| formula | symmetry | case | functional | remark | result |
|---|---|---|---|---|---|
| indium gallium zinc oxide | #160 | oxygen vacancies, ordered model, O site coordinated by 1 Ga and 3 Zn, charge state +2 | GGA-PBEsol | its small supercell probably lowers the symmetry; a lower structure may have been missed; this charge state may not be the stable one | distance from the vacant site to Ga (the nearest Ga) 2.26 Å; distance from the vacant site to Zn (the 2 nearest Zn) 2.34 Å; distance from the vacant site to Zn (the 3rd nearest Zn) 2.39 Å; distance from the vacant site to O (the 3 nearest O) 2.49 Å |
| β-gallium oxide | #12 | oxygen vacancies, +2 charged defect at the 3-coordinated O site linking two Ga-centered octahedra | r²SCAN | a lower structure may have been missed; this charge state may not be the stable one | distance from the vacant site to Ga (the 2 nearest Ga) 2.22 Å; distance from the vacant site to O (the nearest O) 2.52 Å; distance from the vacant site to Ga (the 3rd nearest Ga) 2.91 Å |